First-principles data

Crystal, System, Theory, Remark, Thermodynamic energy threshold E_thr at 0 K [eV]
gas-phase electron-impact dissociative ionization e + ZnBrI → ZnI⁺ + Br + 2e, -, PBE0-D3(BJ)//ωB97X-D3(BJ), not checked against measurements, 12.09
H⁻ + SiHClI⁺ ion-pair channel of gas-phase SiH2ClI under electron impact, -, CCSD(T)//ωB97X-D3(BJ), not checked against measurements, 10.61
gas-phase DEA reaction SiH2FI + e⁻ → SiH2I + F⁻, -, CCSD(T)//ωB97X-D3(BJ), not checked against measurements, 3.08
the gas-phase ion-pair formation e⁻ + SbMe2(iPr) → SbMe2⁻ + iPr⁺ + e⁻, -, B2GP-PLYP-D3(BJ)//ωB97X-D3(BJ), not checked against measurements, 8.75
"dissociative electron ionisation of isolated BCl(NH3) (products: BCl, NH3⁺, 2 e⁻)", -, r2SCAN-D4//ωB97X-D3(BJ), not checked against measurements, 10.28
GeO⁻ formation by electron attachment to gas-phase GeOI with loss of a neutral iodine atom, -, ωB97M-V//ωB97X-D3(BJ), not checked against measurements, -0.01
gas-phase dissociative ionization e⁻ + HMe-amd → CH3NHCNCH3⁺ + CH3 + 2 e⁻, "parent molecule: N,N'-dimethylacetamidine", ωB97M-V//ωB97X-D3(BJ), -, 9.47
gas-phase dissociative ionization e⁻ + GaH2Ph → GaHPh + H⁺ + 2 e⁻, -, ωB97M-V//ωB97X-D3(BJ), not checked against measurements, 16.91
the gas-phase ion-pair formation e⁻ + TaCl3(NH2) → TaCl2(NH2)⁺ + Cl⁻ + e⁻, -, CCSD(T)//ωB97X-D3(BJ), not checked against measurements, 7.79
gas-phase dissociative electron attachment e⁻ + Hf(MeCp)2Me(OMe) → Hf(MeCp)2(OMe) + CH3⁻, -, B2GP-PLYP-D3(BJ)//ωB97X-D3(BJ), not checked against measurements, 2.86
"e + Co(SiCl3)(CO)4 → SiCl3 + Co(CO)4+ + 2e (dissociative ionization, gas phase)", -, B2GP-PLYP-D3(BJ)//ωB97X-D3(BJ), not checked against measurements; the double hybrid and the other functionals disagree; a ground state's spin is unsure, 12.01
gas-phase DEA reaction MnOBr2 + e⁻ → MnBr2 + O⁻, -, PBE0-D3(BJ)//ωB97X-D3(BJ), not checked against measurements, 0.92
the gas-phase dissociative electron attachment e⁻ + MePO3H2 → PO(OH)2 + CH3⁻, parent molecule: methylphosphonic acid, B2GP-PLYP-D3(BJ)//ωB97X-D3(BJ), not checked against measurements, 3.93
the gas-phase dissociative electron attachment e⁻ + Zr(SiCl3)Cl3 → Zr(SiCl3)Cl2⁻ (rearranged) + Cl, -, ωB97M-V//ωB97X-D3(BJ), not checked against measurements, 0.84
gas-phase dissociative electron attachment e⁻ + iPrNH2 → NHiPr⁻ + H, parent molecule: isopropylamine, CCSD(T)//ωB97X-D3(BJ), not checked against measurements, 3.49
gas-phase dissociative electron attachment e⁻ + AlF3(NHMe2) → AlF2(NHMe2) + F⁻, -, PBE0-D3(BJ)//ωB97X-D3(BJ), not checked against measurements, 3.68